{"compound": "AuSb", "space_group": "Fm-3m", "method": "r²SCAN+rVV10", "ρ_calc [g/cm3]": 11.62, "decomposition energy (negative if stable) [meV per atom]": 32, "cohesive energy per atom [eV per atom]": 3.31, "total DOS at the Fermi energy [per eV per atom]": 0.46}
{"compound": "Li2PtO2", "space_group": "Immm", "method": "AMSET without the carriers' screening of phonons (r²SCAN's bands fitted to HSE06's, with spin-orbit coupling)", "AMSET-calculated hole mobility μ_h at 600 K [cm²/Vs]": 2, "maximum p-type power factor at 600 K from AMSET [μW/(cm K²)]": 5.9, "p-type Seebeck coefficient S (10¹⁹ cm⁻³, 600 K, AMSET) [uV/K]": 555, "dimensionless figure of merit at 600 K, optimized over hole concentration, for an assumed phonon thermal conductivity": 0.31, "second-best-axis μ_p at 600 K computed with AMSET [cm²/Vs]": 2, "hole POP scattering rate at 600 K (undoped crystal) [per ps]": 405.3}
{"compound": "BiLaO2I2", "space_group": "Pmma", "method": "r2SCAN", "high-frequency dielectric constant ε_∞ (r2SCAN)": 5.32}
{"compound": "Mg2Na3SbS6", "space_group": "C2/m", "method": "HSE06", "theoretical E_g (direct) [eV]": 2.20, "ρ_calc [g/cm3]": 2.98, "decomposition energy (negative if stable) [meV per atom]": -2}